DFT results

Within optB88-vdW//rev-vdW-DF2, AlCl3 on Al/Ni-terminated NiAl(110) in the presence of preadsorbed PF3 (3.2 × 10¹⁴ cm⁻²) (cell cross-section 0.94 nm^2) (remark: the same calculation in rev-vdW-DF2 missed its lab check on clean surfaces) is found to have a ΔE_ads (negative for stable adsorption) of -1.41 eV and a ΔΔE_ads vs. clean surface (positive = weaker binding) of 0.32 eV.
Interstitial As in wurtzite AlN (space group P63mc) (neutral, 1 unpaired electron, 1e20 defects/cm³) was studied in HSE06 (partly with r2SCAN force constants) + T-matrix and Boltzmann transport (remark: the same calculation in r2SCAN missed its lab check; leaves out scattering by the defect's spin or reorientation), where its average rate of phonon scattering by defects at 2 THz equals 3.8 ns⁻¹, its average rate of phonon scattering by defects at 3 THz equals 140 ns⁻¹, its average rate of phonon scattering by defects at 4 THz equals 300 ns⁻¹, its average rate of phonon scattering by defects at 6 THz equals 160 ns⁻¹, its average rate of phonon scattering by defects at 8 THz equals 180 ns⁻¹ and its average rate of phonon scattering by defects at 12 THz equals 190 ns⁻¹.
Within DFT-r2SCAN, a Ce-on-Ga substitution (Ce_Ga) in cubic ordered Ga0.75Al0.25P (space group P-43m, #215) (ordered alloy) is found to have a shortest Ce–P bond length, q = +1 of 2.63 Å, an off-centre displacement of the Ce atom at charge +1 of 0.80 Å, a shortest Ce–P bond length, q = 0 of 2.70 Å and an off-centre displacement of the Ce atom at charge 0 of 0.19 Å.
Within r2SCAN + T-matrix and Boltzmann transport, a N-on-Te substitution (N_Te) in zinc-blende ZnTe (charge state -1, free-carrier scattering neglected) (remark: this method missed its lab check on dopants that give free carriers; the defect's scattering is probably a little low) is found to have a κL at room temperature with 1 × 10¹⁷ defects/cm³ of 18.1 W/(m·K), a κL at room temperature with 1 × 10¹⁸ defects/cm³ of 18.0 W/(m·K), a 300 K lattice thermal conductivity at a defect density of 1E19 cm-3 of 17.0 W/(m·K), a κ_latt(300 K) at a defect concentration of 1×10²⁰ cm⁻³ of 12.4 W/(m·K) and a κL at room temperature with 1 × 10²¹ defects/cm³ of 5.14 W/(m·K).